Calculated properties

## NaLiLa2Se4 (P4/mmm)
DFT (PBE) results
bulk elastic modulus: 50 GPa

## WRu2Co (P4/mmm, tetragonal), on the lattice of TaRu2Co
rSCAN results
N(E) within ~0.2 eV of EF: 0.743 states/eV per atom
mean Fermi velocity ⟨vF⟩: 4.392 10⁵ m/s
spin polarisation in the vicinity of the Fermi level: -24.97 %
maximum spin magnetic moment on a single atom: 0.749 μ_B